Computed values

amorphous gallium zinc oxide with an atomic Ga:Zn ratio of 1:2, O atom (bonded to 1 Ga and 2 Zn; 1.72 Å from the defect) at interstitial H (charge -1; as a hydroxyl; nearest metals Ga at 2.4 Å, Ga at 2.5 Å, Zn at 2.8 Å, Ga at 2.8 Å and Zn at 3.3 Å) / r2SCAN (remark: such values missed their lab check; a learned potential made the glass; it may ionize in a larger cell; metals trap two of the electrons, and in HSE06 such forms are almost never as stable as charge +1; includes a lasting rearrangement of the glass; the sign means little, as η is near 1) / ¹⁷O QCC (C_Q) -2.76 MHz / electric field gradient asymmetry parameter 0.90
amorphous Ga-Zn oxide (Ga:Zn = 5:1), H atom (neighbours Ga at 1.56 Å (which has 3 O); nearest O at 2.44 and 2.55 Å) at an O vacancy with one H 2.9 Å away (charge -1; as H on metal; the missing O was bonded to 3 Ga; the metals nearest to the vacant site are Ga at 1.6 Å, Ga at 1.6 Å, Ga at 2.1 Å, Ga at 3.4 Å and Ga at 3.4 Å) / HSE06 on r2SCAN geometries (remark: such values missed their lab check, which had only other elements; a learned potential made the glass; metals trap two of the electrons) / NQCC C_Q for ²H 0.071 MHz / electric field gradient asymmetry parameter 0.04
gas-phase protolysis Hf(N(CH3)2)3Cp + N2H4 → Hf(N(CH3)2)3(NH2NH) + CpH / PW6B95-D3(BJ)//ωB97X-D3(BJ) (remark: the same calculation in ωB97M-V missed its lab check on activation energies) / enthalpic barrier at 298 K from infinitely separated reactants along the singlet reaction path 81.9 kJ mol⁻¹
vacuum-separated ZrO2 (011) slab containing 8 cation planes and constructed from the non-centrosymmetric orthorhombic structure (space group Pca2_1), P ∥ c, F⁻(ads) on the P+ face and substitutional F_O on the P− face, 2 of each per 38 Å² cell / one-shot HSE06 on r2SCAN+rVV10 orbitals and geometries (remark: not checked against measurements; the bare film is only metastable; it may have no barrier to the lower form; only metastable) / ionization energy shift with respect to the bare film (referenced to the bulk band edge, average of both faces) -0.05 eV
pristine RuO2(110), ordered monolayer of the sulfonic acid C8H18O3S (R-SO3H → RSO3* + H*, R = octyl, H* on a surface anion), surface density 5.1 molecules per nm², 2 in each cell / rev-vdW-DF2 (remark: r2SCAN+rVV10's magnetism here may be an artefact; not every molecule is bonded to the surface; protons moved, so the layer isn't quite the equation's product; without spin, though the layer may be magnetic) / number of gauche torsions along the tails, N_g 0 per cell / mean number of adsorbate–substrate bonds 1 per molecule / average O–Ru bond length (molecule–surface) 2.10 angstrom
bixbyite In2O3, Hg(In), indium site having 6 oxygen neighbours, mean distance 2.19 Å, excess of spin-up over spin-down worth 1 μB at charge 0 and 0 μB at charge -1 / HISS (remark: the host also self-traps holes; such values missed their lab check) / photon energy of vertical emission on hole capture at charge -1, if radiative 0.96 eV / vertical optical ionization energy, hole to the valence band, initial charge state 0 2.91 eV
wurtzite CdSe (P63mc), vanadium (V, which isn't a vacancy) on Cd's site / DD-RSH-CAM (remark: spin-orbit coupling matters here, and is left out; less sure for a partly filled d or f shell; this method missed its lab check) / donor level (0/+) above E_v 1.26 eV / donor level (0/+) below E_c 0.85 eV
gas-phase ligand exchange Ir(EtCp)(cod) + AlH3 → IrH(cod) + AlH2(EtCp), cod: 1,5-cyclooctadiene / transition-state theory with Eckart tunneling on ωB97M-V//ωB97X-D3(BJ) (remark: not checked against measurements; in ωB97M-V at 300 °C it's limited by the products' separation, so only an upper bound; one step's saddle wasn't found in DFT) / log10(k_∞/cm³ molecule⁻¹ s⁻¹) at 100 °C -28.3 / log10(k_∞/cm³ molecule⁻¹ s⁻¹) at 200 °C -23.6 / log10(k_∞/cm³ molecule⁻¹ s⁻¹) at 300 °C -20.5 / log10(k_∞/cm³ molecule⁻¹ s⁻¹) at 400 °C -18.4
the reaction CH3CCHCCH* → CH3CCHC* + CH* on Al-terminated Ni2Al3(10-11) / optB88-vdW//rev-vdW-DF2 (remark: not checked against measurements) / reaction energy at infinite separation of the adsorbed species -0.96 eV
an O vacancy near the interface of amorphous Al2O3 on monolayer MoS2, 6.3 Å into the amorphous Al2O3 from interface 2, at a site bonded to 3 Al / HSE06+D3(BJ) (remark: one site in one model; a metastable level; includes a wider rearrangement of the stack; not converged with the cell's size; an unsure charge correction; this method missed its lab check) / CTL (+1/0) referenced to the VBM of single-layer MoS2 1.99 eV / (+1/0) transition level below the conduction band minimum of monolayer MoS2 0.13 eV / Fermi level above the amorphous Al2O3 VBM at which charge states +1 and 0 have equal formation energy 2.84 eV / (+1/0) charge transition level below the CBM of amorphous Al2O3 2.60 eV
β-Si3N4(0001) with 6.0 NH2 and 6.0 NH per nm², etch step (*N)2(*NH)SiF + HF(g) + MeOH(g) → (*N)2SiF2···*NH2 + CH3OH(g) (HF adding across the Si-N back bond (to *NH), with MeOH as the proton's relay), 1.50 nm² cell / transition-state theory on HSE06-D3(BJ)//r2SCAN+rVV10 with a CCSD(T) cluster correction (remark: r2SCAN+rVV10 missed its lab check on barriers; a higher saddle may lie on the way; the products lie above the transition state) / common logarithm of the rate coefficient in s⁻¹ for crossing the barrier from the adsorbed state at 25 °C -13.9 / common logarithm of the rate coefficient in s⁻¹ for crossing the barrier from the adsorbed state at 250 °C -2.8 / common logarithm of the rate coefficient in s⁻¹ for crossing the barrier from the adsorbed state at 600 °C 3.0
neodymium-doped ZrO2 in the polar Pca2_1 phase, Nd on 6.25% of cation sites with compensating V_O on 1.56% of O sites, (111)-oriented film at 0% epitaxial strain, biaxial, one Zr30Nd2O63 special quasirandom structure, uniform switching through the Pbcm phase, oxygen ions passing through the cation planes / r2SCAN (remark: not checked against measurements) / switching barrier E_b 136.7 meV per formula unit / E_reversed − E_initial (dopants fixed in place) 4.5 meV per formula unit / c-axis spontaneous polarization, half the polarization change on switching 67.3 μC/cm²